According to HSE06, antimony at a substitutional site paired with gallium at a substitutional site (Sb<sub>Si</sub>–Ga<sub>Si</sub>) in Si (elemental silicon) (most favourable atomic arrangement for each defect charge) has a change in defect formation energy at -1.5% volumetric strain under hydrostatic deformation, charge state 0 of 134 meV, a change in defect formation energy at +1.5% volumetric strain under hydrostatic deformation, charge state 0 of -131 meV, an E<sub>f</sub>(ε) − E<sub>f</sub>(0) for charge state q = 0, biaxial strain ε = -2% in the (001) plane, most favorable orientation of 222 meV, an E<sub>f</sub>(ε) − E<sub>f</sub>(0) for charge state q = 0, biaxial strain ε = +2% in the (001) plane, most favorable orientation of -223 meV, a strain-induced shift in formation energy for the lowest-energy defect orientation, uniaxial stress along [110], -1% strain, q = 0 of 50 meV and a strain-induced shift in formation energy for the lowest-energy defect orientation, uniaxial stress along [110], +1% strain, q = 0 of -54 meV.

At the HSE06 level, Sc on Hf's site next to Sr on Hf's site in HfO2 in Pca21 (in its lowest form at each charge) (remark: the pair may not be bound; not checked against measurements) shows a hydrostatic strain-induced shift in formation energy for charge state q = -3 at ΔV/V = -1.5%, with E<sub>F</sub> at the valence band maximum of 353 meV, a hydrostatic strain-induced shift in formation energy for charge state q = -3 at ΔV/V = +1.5%, with E<sub>F</sub> at the valence band maximum of -337 meV, a formation enthalpy change of the defect in charge state -3 with -2% equibiaxial strain in the (001) plane, Fermi energy at the valence-band edge of 503 meV, a formation enthalpy change of the defect in charge state -3 with +2% equibiaxial strain in the (001) plane, Fermi energy at the valence-band edge of -562 meV, a ΔE<sub>f</sub> (q = -3, E<sub>F</sub> = E<sub>VBM</sub>) at -1% strain under uniaxial stress along [100] of 21 meV and a ΔE<sub>f</sub> (q = -3, E<sub>F</sub> = E<sub>VBM</sub>) at +1% strain under uniaxial stress along [100] of -25 meV.

According to HSE06, a substitutional boron impurity at the carbon site paired with a substitutional arsenic impurity at the silicon site (B<sub>C</sub>–As<sub>Si</sub>) in 4H-carborundum in P6<sub>3</sub>mc (most favourable atomic arrangement for each defect charge) (remark: not checked against measurements) has a hydrostatic strain-induced shift in formation energy for charge state q = +1 at ΔV/V = -1.5%, with E<sub>F</sub> at the valence band maximum of 141 meV, a hydrostatic strain-induced shift in formation energy for charge state q = +1 at ΔV/V = +1.5%, with E<sub>F</sub> at the valence band maximum of -139 meV, a formation enthalpy change of the defect in charge state +1 with -2% equibiaxial strain in the (001) plane, Fermi energy at the valence-band edge of 342 meV, a formation enthalpy change of the defect in charge state +1 with +2% equibiaxial strain in the (001) plane, Fermi energy at the valence-band edge of -183 meV, a strain-induced shift in formation energy for the lowest-energy defect orientation, uniaxial stress along [100], -1% strain, q = +1, E<sub>F</sub> = E<sub>VBM</sub> of 59 meV and a strain-induced shift in formation energy for the lowest-energy defect orientation, uniaxial stress along [100], +1% strain, q = +1, E<sub>F</sub> = E<sub>VBM</sub> of -65 meV.

According to HSE06, a substitutional chlorine impurity at the oxygen site paired with a substitutional carbon impurity at the oxygen site (Cl<sub>O</sub>–C<sub>O</sub>) in monoclinic zirconium(IV) oxide in P2<sub>1</sub>/c (most favourable atomic arrangement for each defect charge) (remark: the supercell may bias an open shell's anisotropy; unreliable, as a carrier is only weakly bound; not checked against measurements) has a hydrostatic strain-induced shift in formation energy for charge state q = -2 at ΔV/V = -1.5%, with E<sub>F</sub> at the valence band maximum of 223 meV, a hydrostatic strain-induced shift in formation energy for charge state q = -2 at ΔV/V = +1.5%, with E<sub>F</sub> at the valence band maximum of -221 meV, a formation enthalpy change of the defect in charge state -2 with +2% equibiaxial strain in the (001) plane, Fermi energy at the valence-band edge of -740 meV, a ΔE<sub>f</sub> (q = -2, E<sub>F</sub> = E<sub>VBM</sub>) at -1% strain under uniaxial stress along [100] of 126 meV and a ΔE<sub>f</sub> (q = -2, E<sub>F</sub> = E<sub>VBM</sub>) at +1% strain under uniaxial stress along [100] of -132 meV.

According to HSE06, a zinc vacancy paired with a substitutional chlorine impurity at the sulfur site (V<sub>Zn</sub>–Cl<sub>S</sub>) in zinc blende ZnS (most favourable atomic arrangement for each defect charge) (remark: not checked against measurements) has a hydrostatic strain-induced shift in formation energy for charge state q = -1 at ΔV/V = -1.5%, with E<sub>F</sub> at the valence band maximum of -37 meV, a hydrostatic strain-induced shift in formation energy for charge state q = -1 at ΔV/V = +1.5%, with E<sub>F</sub> at the valence band maximum of 20 meV, a formation enthalpy change of the defect in charge state -1 with -2% equibiaxial strain in the (001) plane, Fermi energy at the valence-band edge of -115 meV, a formation enthalpy change of the defect in charge state -1 with +2% equibiaxial strain in the (001) plane, Fermi energy at the valence-band edge of -88 meV, a ΔE<sub>f</sub> (q = -1, E<sub>F</sub> = E<sub>VBM</sub>) at -1% strain under uniaxial stress along [110] of -53 meV and a ΔE<sub>f</sub> (q = -1, E<sub>F</sub> = E<sub>VBM</sub>) at +1% strain under uniaxial stress along [110] of -20 meV.

At the HSE06 level, lithium in an interstitial position paired with a substitutional manganese impurity at the gallium site (Li<sub>i</sub>–Mn<sub>Ga</sub>) in GaN (gallium mononitride) (most favourable atomic arrangement for each defect charge) (remark: not checked against measurements) shows a hydrostatic strain-induced shift in formation energy for charge state q = +1 at ΔV/V = -1.5%, with E<sub>F</sub> at the valence band maximum of 112 meV, a hydrostatic strain-induced shift in formation energy for charge state q = +1 at ΔV/V = +1.5%, with E<sub>F</sub> at the valence band maximum of -111 meV, a formation enthalpy change of the defect in charge state +1 with -2% equibiaxial strain in the (001) plane, Fermi energy at the valence-band edge of 272 meV, a formation enthalpy change of the defect in charge state +1 with +2% equibiaxial strain in the (001) plane, Fermi energy at the valence-band edge of -210 meV, a strain-induced shift in formation energy for the lowest-energy defect orientation, uniaxial stress along [100], -1% strain, q = +1, E<sub>F</sub> = E<sub>VBM</sub> of 50 meV and a strain-induced shift in formation energy for the lowest-energy defect orientation, uniaxial stress along [100], +1% strain, q = +1, E<sub>F</sub> = E<sub>VBM</sub> of -55 meV.

According to HSE06, a substitutional nitrogen impurity at the oxygen site paired with a substitutional aluminum impurity at the magnesium site (N<sub>O</sub>–Al<sub>Mg</sub>) in MgO (magnesium monoxide) (most favourable atomic arrangement for each defect charge) (remark: the supercell may bias an open shell's anisotropy; not checked against measurements) has a hydrostatic strain-induced shift in formation energy for charge state q = +1 at ΔV/V = -1.5%, with E<sub>F</sub> at the valence band maximum of -11 meV, a hydrostatic strain-induced shift in formation energy for charge state q = +1 at ΔV/V = +1.5%, with E<sub>F</sub> at the valence band maximum of 11 meV, a change in defect formation energy at -2% biaxial strain in the (001) plane, most favorable orientation, charge state +1, Fermi level at the VBM of 17 meV, a change in defect formation energy at +2% biaxial strain in the (001) plane, most favorable orientation, charge state +1, Fermi level at the VBM of 28 meV, a strain-induced shift in formation energy for the lowest-energy defect orientation, uniaxial stress along [110], -1% strain, q = +1, E<sub>F</sub> = E<sub>VBM</sub> of -2 meV and a strain-induced shift in formation energy for the lowest-energy defect orientation, uniaxial stress along [110], +1% strain, q = +1, E<sub>F</sub> = E<sub>VBM</sub> of 16 meV.

According to HSE06, the oxygen self-interstitial paired with a substitutional tantalum impurity at the hafnium site (O<sub>i</sub>–Ta<sub>Hf</sub>) in ordered Hf<sub>0.5</sub>Zr<sub>0.5</sub>O<sub>2</sub> in Pc (atomically ordered alloy, global-minimum geometry for each charge state q) (remark: not checked against measurements) has a hydrostatic strain-induced shift in formation energy for charge state q = +1 at ΔV/V = -1.5%, with E<sub>F</sub> at the valence band maximum of 56 meV, a hydrostatic strain-induced shift in formation energy for charge state q = +1 at ΔV/V = +1.5%, with E<sub>F</sub> at the valence band maximum of -67 meV, a formation enthalpy change of the defect in charge state +1 with -2% equibiaxial strain in the (001) plane, Fermi energy at the valence-band edge of -73 meV, a formation enthalpy change of the defect in charge state +1 with +2% equibiaxial strain in the (001) plane, Fermi energy at the valence-band edge of 27 meV, a ΔE<sub>f</sub> (q = +1, E<sub>F</sub> = E<sub>VBM</sub>) at -1% strain under uniaxial stress along [100] of 29 meV and a ΔE<sub>f</sub> (q = +1, E<sub>F</sub> = E<sub>VBM</sub>) at +1% strain under uniaxial stress along [100] of -32 meV.

At the HSE06 level, a substitutional magnesium impurity at the aluminum site paired with a substitutional germanium impurity at the aluminum site (Mg<sub>Al</sub>–Ge<sub>Al</sub>) in alpha-aluminum(III) oxide in R-3c (most favourable atomic arrangement for each defect charge) (remark: the supercell may bias an open shell's anisotropy; not checked against measurements) shows a hydrostatic strain-induced shift in formation energy for charge state q = +1 at ΔV/V = -1.5%, with E<sub>F</sub> at the valence band maximum of 164 meV, a hydrostatic strain-induced shift in formation energy for charge state q = +1 at ΔV/V = +1.5%, with E<sub>F</sub> at the valence band maximum of -162 meV, a formation enthalpy change of the defect in charge state +1 with +2% equibiaxial strain in the (001) plane, Fermi energy at the valence-band edge of -206 meV, a strain-induced shift in formation energy for the lowest-energy defect orientation, uniaxial stress along [100], -1% strain, q = +1, E<sub>F</sub> = E<sub>VBM</sub> of 41 meV and a strain-induced shift in formation energy for the lowest-energy defect orientation, uniaxial stress along [100], +1% strain, q = +1, E<sub>F</sub> = E<sub>VBM</sub> of -46 meV.

According to HSE06, a nitrogen vacancy paired with a substitutional beryllium impurity at the aluminum site (V<sub>N</sub>–Be<sub>Al</sub>) in AlN (aluminium nitride) (most favourable atomic arrangement for each defect charge) (remark: not checked against measurements) has a change in defect formation energy at -1.5% volumetric strain under hydrostatic deformation, charge state 0 of -105 meV, a change in defect formation energy at +1.5% volumetric strain under hydrostatic deformation, charge state 0 of 91 meV, a strain-induced shift in formation energy under -2% in-plane biaxial strain on (001), charge state q = 0 of -183 meV, a strain-induced shift in formation energy under +2% in-plane biaxial strain on (001), charge state q = 0 of 89 meV, a strain-induced shift in formation energy for the lowest-energy defect orientation, uniaxial stress along [100], -1% strain, q = 0 of -74 meV and a strain-induced shift in formation energy for the lowest-energy defect orientation, uniaxial stress along [100], +1% strain, q = 0 of -3 meV.

At the HSE06 level, F on Te's site in zinc-blende CdTe in F-43m (in its lowest form at each charge) (remark: not checked against measurements) shows a hydrostatic strain-induced shift in formation energy for charge state q = -1 at ΔV/V = -1.5%, with E<sub>F</sub> at the valence band maximum of -134 meV, a change in defect formation energy at -2% biaxial strain in the (001) plane, most favorable orientation, charge state -1, Fermi level at the VBM of -324 meV, a strain-induced shift in formation energy for the lowest-energy defect orientation, uniaxial stress along [110], -1% strain, q = -1, E<sub>F</sub> = E<sub>VBM</sub> of -112 meV and a strain-induced shift in formation energy for the lowest-energy defect orientation, uniaxial stress along [110], +1% strain, q = -1, E<sub>F</sub> = E<sub>VBM</sub> of -14 meV.

At the HSE06 level, Y on La's site next to Y on La's site in hexagonal La2O3 in P-3m1 (in its lowest form at each charge) (remark: not checked against measurements) shows a change in defect formation energy at -1.5% volumetric strain under hydrostatic deformation, charge state 0 of -156 meV, a change in defect formation energy at +1.5% volumetric strain under hydrostatic deformation, charge state 0 of 146 meV, a strain-induced shift in formation energy under -2% in-plane biaxial strain on (001), charge state q = 0 of -321 meV, a strain-induced shift in formation energy under +2% in-plane biaxial strain on (001), charge state q = 0 of 246 meV, a strain-induced shift in formation energy for the lowest-energy defect orientation, uniaxial stress along [100], -1% strain, q = 0 of -35 meV and a strain-induced shift in formation energy for the lowest-energy defect orientation, uniaxial stress along [100], +1% strain, q = 0 of 17 meV.

At the HSE06 level, copper in an interstitial position paired with a substitutional magnesium impurity at the silicon site (Cu<sub>i</sub>–Mg<sub>Si</sub>) in quartz (silicon(IV) oxide) in P3<sub>2</sub>21 (most favourable atomic arrangement for each defect charge) (remark: not checked against measurements) shows a hydrostatic strain-induced shift in formation energy for charge state q = -1 at ΔV/V = -1.5%, with E<sub>F</sub> at the valence band maximum of 93 meV, a hydrostatic strain-induced shift in formation energy for charge state q = -1 at ΔV/V = +1.5%, with E<sub>F</sub> at the valence band maximum of -90 meV, a formation enthalpy change of the defect in charge state -1 with -2% equibiaxial strain in the (001) plane, Fermi energy at the valence-band edge of 287 meV, a formation enthalpy change of the defect in charge state -1 with +2% equibiaxial strain in the (001) plane, Fermi energy at the valence-band edge of -282 meV, a strain-induced shift in formation energy for the lowest-energy defect orientation, uniaxial stress along [100], -1% strain, q = -1, E<sub>F</sub> = E<sub>VBM</sub> of 17 meV and a strain-induced shift in formation energy for the lowest-energy defect orientation, uniaxial stress along [100], +1% strain, q = -1, E<sub>F</sub> = E<sub>VBM</sub> of -112 meV.

At the HSE06 level, a substitutional sulfur impurity at the oxygen site paired with a substitutional carbon impurity at the oxygen site (S<sub>O</sub>–C<sub>O</sub>) in monoclinic gallium sesquioxide (most favourable atomic arrangement for each defect charge) (remark: not checked against measurements) shows a change in defect formation energy at -1.5% volumetric strain under hydrostatic deformation, charge state 0 of 268 meV, a change in defect formation energy at +1.5% volumetric strain under hydrostatic deformation, charge state 0 of -264 meV, a strain-induced shift in formation energy under -2% in-plane biaxial strain on (001), charge state q = 0 of 772 meV, a strain-induced shift in formation energy under +2% in-plane biaxial strain on (001), charge state q = 0 of -768 meV, a change in defect formation energy at -1% strain under uniaxial stress along [100], charge state 0 of 104 meV and a change in defect formation energy at +1% strain under uniaxial stress along [100], charge state 0 of -98 meV.

According to HSE06, the oxygen self-interstitial paired with a substitutional germanium impurity at the yttrium site (O<sub>i</sub>–Ge<sub>Y</sub>) in cubic yttrium sesquioxide in Ia-3 (most favourable atomic arrangement for each defect charge) (remark: the supercell may bias an open shell's anisotropy; not checked against measurements) has a hydrostatic strain-induced shift in formation energy for charge state q = +2 at ΔV/V = -1.5%, with E<sub>F</sub> at the valence band maximum of -38 meV, a hydrostatic strain-induced shift in formation energy for charge state q = +2 at ΔV/V = +1.5%, with E<sub>F</sub> at the valence band maximum of 29 meV, a change in defect formation energy at -2% biaxial strain in the (001) plane, most favorable orientation, charge state +2, Fermi level at the VBM of -109 meV, a change in defect formation energy at +2% biaxial strain in the (001) plane, most favorable orientation, charge state +2, Fermi level at the VBM of 88 meV, a strain-induced shift in formation energy for the lowest-energy defect orientation, uniaxial stress along [110], -1% strain, q = +2, E<sub>F</sub> = E<sub>VBM</sub> of -31 meV and a strain-induced shift in formation energy for the lowest-energy defect orientation, uniaxial stress along [110], +1% strain, q = +2, E<sub>F</sub> = E<sub>VBM</sub> of -24 meV.